Simulation summary

Formula  Space group  System  Functional  Remark  Result
cubic BaBi₃  Pm3̄m  (111) slab, 8.8 Å slab  TASK  doubtful  mean density of states in a window of roughly ±0.2 eV centred on EF 0.566 states/eV per atom
RbInP  C2/m  (010) surface, 10.4 Å film  optPBE-vdW  doubtful: it includes the strain energy of another functional's geometry  surface energy 0.5 J m⁻²
Sr4Pb4Si3Ge  Pm  -  r²SCAN  -  mean density of states in a window of roughly ±0.4 eV centred on EF 0.495 states/eV per atom; formation energy referenced to the Pnma phases of SrPbSi and SrPbGe 0.015 meV/atom
CaOF  C2/m  -  vdW-DF-cx  doubtful: it includes the strain energy of another functional's geometry  ΔHf -3.3 eV atom⁻¹